Computed values

AuCo2Zr2 (#71) | AM05 | D(E) averaged from about 0.2 eV below to about 0.2 eV above E_F 0.888 states/eV per atom | spin polarization P close to the Fermi level -5.15 % | largest local spin magnetic moment μ_spin 0.333 μB
hafnium monosulfide (HfS) (#194), constrained to the TiS lattice | HISS | D(E) averaged from about 0.2 eV below to about 0.2 eV above E_F 0.278 states/eV per atom | average band velocity magnitude at E_F 5.337 10⁵ m/s
LaY2TiO (P4/mmm) | r²SCAN | D(E) averaged from about 0.2 eV below to about 0.2 eV above E_F 1.240 states/eV per atom | direction-averaged Drude plasma frequency 3.070 eV | in-plane Drude plasma frequency 2.967 eV | Drude plasma energy ħω_p along the c axis 3.266 eV | direction-averaged ρλ 15.13 10⁻¹⁶ Ω m² | basal-plane resistivity scaling figure of merit (ρ_0λ) 17.42 10⁻¹⁶ Ω m²
Cu2AgAu (#123) | r²SCAN | D(E) averaged from about 0.2 eV below to about 0.2 eV above E_F 0.254 states/eV per atom | average band velocity magnitude at E_F 9.332 10⁵ m/s | direction-averaged Drude plasma frequency 8.151 eV | in-plane Drude plasma frequency 8.152 eV | Drude plasma energy ħω_p along the c axis 8.149 eV | direction-averaged ρλ 8.884 10⁻¹⁶ Ω m²
PdBaAs2 (#63), constrained to the BaPdSb2 lattice | r²SCAN | D(E) averaged from about 0.2 eV below to about 0.2 eV above E_F 0.482 states/eV per atom
Y3ScC2S2 (P3m1) | WC | D(E) averaged from about 0.2 eV below to about 0.2 eV above E_F 0.049 states/eV per atom
CoFeMn2Y2Ge4 (#21) | HSE06 | D(E) averaged from about 0.2 eV below to about 0.2 eV above E_F 0.234 states/eV per atom | spin polarization P close to the Fermi level -29.83 % | largest local spin magnetic moment μ_spin 4.039 μB
IrV2C (#160), uniaxially strained by +0.5% along [11-20] | HSE06 | D(E) averaged from about 0.2 eV below to about 0.2 eV above E_F 0.245 states/eV per atom | average band velocity magnitude at E_F 5.037 10⁵ m/s | total energy per atom referenced to zero strain 0.414 meV per atom | uniaxial stress σ (positive in tension) 2.369 GPa
Zn2IrAg (#119), constrained to the MgIrZn2 lattice | r2SCAN+SOC | D(E) averaged from about 0.2 eV below to about 0.2 eV above E_F 0.422 states/eV per atom | average band velocity magnitude at E_F 5.799 10⁵ m/s
MgSrRh4 (F-43m) | optB88-vdW | D(E) averaged from about 0.2 eV below to about 0.2 eV above E_F 1.101 states/eV per atom
rhodium monoboride (RhB) (#187) | HSE06 | D(E) averaged from about 0.2 eV below to about 0.2 eV above E_F 0.187 states/eV per atom | average band velocity magnitude at E_F 5.326 10⁵ m/s
SnTaTi2 (#40) | WC | D(E) averaged from about 0.2 eV below to about 0.2 eV above E_F 1.511 states/eV per atom
CuRhIrTi (#47) | r2SCAN+D3(BJ) | D(E) averaged from about 0.2 eV below to about 0.2 eV above E_F 0.831 states/eV per atom | average band velocity magnitude at E_F 2.967 10⁵ m/s | direction-averaged Drude plasma frequency 4.357 eV | direction-averaged ρλ 9.061 10⁻¹⁶ Ω m²
ZnMnSi (#129) | PBEsol (remark: not the ground state) | D(E) averaged from about 0.2 eV below to about 0.2 eV above E_F 0.470 states/eV per atom | spin polarization P close to the Fermi level -1.06 % | Hill shear modulus 52.74 GPa | polycrystalline Young's modulus (Hill) 140.6 GPa | C11 206.5 GPa | C12 116.8 GPa
AuTa4 (#87), ε_biax = +2% in the (110) plane | r²SCAN | D(E) averaged from about 0.2 eV below to about 0.2 eV above E_F 0.848 states/eV per atom | total energy per atom referenced to zero strain 11.56 meV per atom | mean in-plane stress (negative in compression) 5.065 GPa
Cr4Ru (I4/m), -1% biaxial strain in the (001) plane | rVV10 | D(E) averaged from about 0.2 eV below to about 0.2 eV above E_F 1.171 states/eV per atom
Al2PAs (R-3m) | LDA | D(E) averaged from about 0.2 eV below to about 0.2 eV above E_F 0.315 states/eV per atom
Ni3CoLa4Ca2 (#8) | HSE06 | D(E) averaged from about 0.2 eV below to about 0.2 eV above E_F 0.672 states/eV per atom
MoVSi3Ge (#8) | r²SCAN | D(E) averaged from about 0.2 eV below to about 0.2 eV above E_F 0.340 states/eV per atom
Ag3Pt5 (#65) | MVS | D(E) averaged from about 0.2 eV below to about 0.2 eV above E_F 0.691 states/eV per atom
Au4SrBa (#191) | PBEsol | D(E) averaged from about 0.2 eV below to about 0.2 eV above E_F 0.315 states/eV per atom | direction-averaged Drude plasma frequency 4.482 eV | in-plane Drude plasma frequency 4.997 eV | Drude plasma energy ħω_p along the c axis 3.213 eV | direction-averaged ρλ 20.74 10⁻¹⁶ Ω m² | basal-plane resistivity scaling figure of merit (ρ_0λ) 16.84 10⁻¹⁶ Ω m²
InNiSn (F-43m) | r2SCAN+rVV10 | D(E) averaged from about 0.2 eV below to about 0.2 eV above E_F 0.335 states/eV per atom | average band velocity magnitude at E_F 10.20 10⁵ m/s
Hf5Sc (#189) | HSE06 | D(E) averaged from about 0.2 eV below to about 0.2 eV above E_F 0.470 states/eV per atom
YGeS (#129) | r2SCAN+SOC | D(E) averaged from about 0.2 eV below to about 0.2 eV above E_F 0.298 states/eV per atom